First-principles data

MoO2Cl2 adsorbed on the clean Ru(10-10) surface, molecularly adsorbed at 1.09 per nm²
functional: vdW-DF2
remark: the same calculation in r2SCAN+rVV10 missed its lab check; at best metastable, as a reacted form is lower in r2SCAN+rVV10
adsorption energy, defined as E(adsorbate/surface) − E(surface) − E(free adsorbate): -3.01 eV